Calculations on CuZn(110) on GaPO4(01−12) (berlinite structure) with r²SCAN+rVV10 with HSE06 band edges yield a Φ<sub>Bn</sub> of 2.48 eV.
Calculations on Ho<sub>0.6</sub>Hf<sub>0.4</sub>O<sub>1.7</sub> on GaN with r²SCAN with hybrid band edges (remark: a learned potential made the glass; this method failed a lab check: barrier for electrons; 4f levels left out) yield a CBO (Ho<sub>0.6</sub>Hf<sub>0.4</sub>O<sub>1.7</sub> relative to GaN) of 1.693 eV.
Calculations on Re(0001) on MgTiO3(0001) (ilmenite structure) with r²SCAN+rVV10 with HSE06 band edges yield a Φ<sub>Bn</sub> of 1.11 eV.
Calculations on a TiN(110) contact to WSi<sub>2</sub>N<sub>4</sub> monolayer with r²SCAN+rVV10 with HSE06 band edges (remark: this method failed a lab check: a barrier's change between two contacts, against spectra) yield a Φ<sub>Bn</sub> of 0.064 eV and a Φ<sub>Bp</sub> of 2.63 eV.
Calculations on Zr<sub>3</sub>Cu<sub>4</sub>Si<sub>2</sub> on GaN(10-10) with r²SCAN with HSE06 band edges (remark: this method failed its lab check) yield a Φ<sub>Bn</sub> of 0.81 eV and a Φ<sub>Bp</sub> of 2.34 eV.
With r²SCAN with HSE06 band edges, we obtain for Yb on CdSe(0001) (remark: this method failed a lab check: a barrier's change between two contacts on one III–V crystal; this method failed a lab check: a barrier's change between two nitrides or other such compounds on Si or Ge) a Φ<sub>Bn</sub> of -0.29 eV and a Φ<sub>Bp</sub> of 1.70 eV.
Calculations on monoclinic Ni<sub>3</sub>Sn<sub>4</sub>(001)/cubic LaN(100) with r²SCAN+rVV10 with HSE06 band edges (remark: this method failed a lab check: a barrier's change between two metals on one substrate) yield a Φ<sub>Bn</sub> of -0.31 eV and a Φ<sub>Bp</sub> of 0.96 eV.
With r²SCAN with hybrid band edges, we obtain for Nd<sub>0.6</sub>Sc<sub>0.4</sub>O<sub>1.09</sub>N<sub>0.27</sub> on GaN (remark: a learned potential made the glass; this method failed a lab check: barrier for electrons; 4f levels left out) a CBO (Nd<sub>0.6</sub>Sc<sub>0.4</sub>O<sub>1.09</sub>N<sub>0.27</sub> relative to GaN) of 1.12 eV.